Calculated properties

According to r²SCAN+rVV10 shifted to the HSE06 gap, Tl3AsSe4 in Pnma, orthorhombic has a long-wavelength index of refraction of 3.01, an optical permittivity ε_opt of 9.08, a n at 589 nm of 3.52, an optical birefringence (λ → ∞) of 0.163, a birefringence value (Δn) at λ = 589 nm of 0.117 and a direct absorption onset at α = 1 μm⁻¹ of 1.59 eV.